Simulation summary

reaction Al(iPr-amd)Cl2* → Al(iPr-amd)Cl* + Cl* on Al/Cu-terminated θ-CuAl2(101), iPr-amd: N,N'-diisopropylacetamidinate / optB88-vdW//rev-vdW-DF2 (remark: this method puts whole depositions too far uphill) / reaction energy E_rxn, non-interacting separate adsorbates -0.23 eV
bare α-Al2O3(1-102), surface O atom (bonded to H and 3 Al; donating an H bond to O; 0.1 Å above the adsorbate-free surface's top heavy atom) beside reacted acetic acid (split into C2H3O2 (on Al) and H (on O)), coverage 0.82 per nm² / r2SCAN+rVV10 (remark: other products may be lower) / interatomic distance between bonded O and H atoms 0.97 angstrom / length of the shortest oxygen–aluminum bond 1.84 angstrom / longest O–Al bond 2.13 angstrom / H···O hydrogen-bond length (as donor) 2.07 angstrom